Calculations on Ba4PbO5 (I4) (+1% biaxial strain in the (001) plane) with r2SCAN yield a lattice constant a of 8.678 Å, a lattice constant c of 5.551 Å, a density of 6.646 g/cm³, a mean distance to the nearest neighbour of 2.610 Å, a shortest distance from Pb to its first shell of neighbours of 2.151 Å and a longest distance from Pb to its first shell of neighbours of 2.151 Å.

Calculations on TiTa$_3$Nb$_4$Si$_4$ (C2/m) with PET-OMat-S (machine-learned potential) (remark: doubtful: the cell and its end members may not have kept one structure) yield an energy of mixing from NbTiSi and NbTaSi in the I4/mmm structure of -8.731 meV/atom.

With LDA (VWN), we obtain for Pt$_7$Co (Fm-3m) (remark: doubtful) a density of states within about 0.2 eV of the Fermi level of 1.484 states/eV per atom and a spin polarisation near the Fermi level of -32.56 %.

Calculations on GePb$_5$C$_2$ (P3m1) with LDA yield a formation energy of 0.8 eV/atom.

Calculations on NaKO (P4/nmm) with WC yield a volume of 16 Å³/atom.

With PBEsol, we obtain for InAl$_2$Se$_2$S$_2$ (Cm) (remark: doubtful: the cell and its end members may not have kept one structure) an energy of mixing from In3Se2S2 and Al3Se2S2 in the C2/m structure of 33.03 meV/atom.

Calculations on GaNiMg (I4mm) with r2SCAN (remark: without LO-TO splitting) yield a highest zone-center phonon frequency of 308 cm-1.

With r2SCAN, we obtain for Ga2B2P3Sb (R3m) (on the lattice of Al2B2P3Sb) (remark: without LO-TO splitting) a highest zone-center phonon frequency of 738 cm-1.